Simulation summary

| Crystal | Space group | Functional | Unscreened free-carrier plasma energy ħω_p [eV] | Lowest plasmon energy [eV] | Opaque-surface solar absorptance α_sol [%] | Fraction of daylight transmitted by a 10-nm-thick film [%] | Average imaginary part of the interband relative permittivity (800–2500 nm) |
|---|---|---|---|---|---|---|---|
| Mg3Zr | Pm-3m, #221 | r2SCAN | 3.33 | 12.56 | 47 | 35 | 27 |